{"compound": "orthorhombic KNaCu₂S₂", "space_group": "No. 44", "method": "GGA-PBEsol", "volume [Å³ per atom]": 19.5}
{"compound": "tetragonal Nb₂TiMoC₄", "space_group": "No. 119", "system": "(100) facet, 6.6 Å thick film", "method": "HSE", "computed band gap [eV]": 0.00}
{"compound": "trigonal Ca₃Ag₂Zn₂P₄", "space_group": "No. 164", "system": "substitutional Na on the Ca site (Na_Ca) (next to 3 Ag, 6 P and 3 Zn), 1 in every 9 substituted", "method": "vdW-DF-cx", "remark": "doubtful: it includes the strain energy of another functional's geometry", "substitution energy [eV]": 1.74}
{"compound": "monoclinic CaZnP", "space_group": "No. 12", "system": "(110) facet, 14.9 Å thick film", "method": "BEEF-vdW", "work function [eV]": 3.93}
{"compound": "trigonal CsGaBiH", "space_group": "No. 156", "system": "neutral Cs vacancy defect (Vac_Cs), pure-element reservoirs, 36-atom supercell", "method": "GGA-PBEsol", "remark": "doubtful", "formation energy [eV]": 2.09}
{"compound": "rhombohedral Sc₄Co₂Au", "space_group": "No. 166", "system": "(0001) facet, 21.3 Å thick film", "method": "HSE", "remark": "doubtful: it includes the strain energy of another functional's geometry", "surface energy [J/m²]": 1.30}
{"compound": "orthorhombic CaYIr₂Ga", "space_group": "No. 44", "system": "(100) facet, 10.1 Å thick film", "method": "PET-OMAD-S (machine-learned potential)", "surface energy [J/m²]": 1.35}
{"compound": "SnPt₂O₆", "system": "neutral O vacancy defect (Vac_O) (next to 1 Pt and 2 Sn) in a sheet, pure-element reservoirs, 27-atom supercell", "method": "GAM", "remark": "doubtful: it includes the strain energy of another functional's geometry", "formation energy [eV]": 2.57}